Calculated properties

Crystal & System & Functional & Wiberg bond order from Hg to the ligand's amine N & Wiberg bond order from Hg to hydroxide \\
\hline
[Hg(NH$_2$OH)(OH)(H$_2$O)$_2$]+ in water & distorted seesaw, singlet, ligand bound by 1 amine N, protonated at O on N; ligand, in any protonation state: hydroxylamine & ωB97M-V/SMD//B3LYP-D4 with no outer waters & 0.34 & 0.48 \\